Bi3SbS6 (10-1) surface in P21/m, no. 11 | r²SCAN | specific surface energy: 0.20 J m⁻²
MoRu3 in P-6m2, (10-11) surface | LDA | specific surface energy: 3.36 J m⁻²
MgAl2O4 (130) surface in Cmcm, no. 63 | r²SCAN | specific surface energy: 1.30 J m⁻² [experimental value: MgAl2O4 (spinel, Fd-3m): mean surface energy = 1.8 J/m² (surface enthalpy, derived indirectly, oxide melt solution calorimetry)]
Cu2GaTe3 (011) surface in Imm2, no. 44 | r2SCAN+rVV10 | specific surface energy: 0.54 J m⁻²
V2O2(OH)3 (10-1) surface in Cm, no. 8 | r2SCAN+D4 (remark: may be polar) | specific surface energy: 0.92 J m⁻²
beta-Li2TiO3 (101) surface | r2SCAN+rVV10 | specific surface energy: 1.04 J m⁻²
Na4BaTi2Si10B2O30 in P-1, (02-1) surface | r²SCAN | specific surface energy: 1.17 J m⁻²
HfVO4 (110) surface in C2/m, no. 12 | r²SCAN | specific surface energy: 0.92 J m⁻²
MgHf(SO4)3 in R3c, (10-10) surface | r²SCAN | specific surface energy: 0.88 J m⁻²
antiperovskite La3AlC (111) surface | r2SCAN+rVV10 | specific surface energy: 0.96 J m⁻²
chalcopyrite BeSnAs2 (100) surface in I-42d, no. 122 | r²SCAN | specific surface energy: 0.85 J m⁻²
Rh2BiSb in P-6m2, (10-10) surface | r2SCAN+rVV10 | specific surface energy: 1.18 J m⁻²
WAl5 (0001) surface in P6322, no. 182 | r²SCAN | specific surface energy: 1.74 J m⁻²
Hf2NbC2 in C2/c, (131) surface | r²SCAN | specific surface energy: 2.07 J m⁻²
Tl8Ti8W7O34(SO6)F8 (100) surface in C2, no. 5 | r²SCAN (remark: perhaps lowered by a distortion) | specific surface energy: 0.64 J m⁻²
Zr6N (10-19) surface in P-3m1, no. 164 | r²SCAN | specific surface energy: 1.97 J m⁻²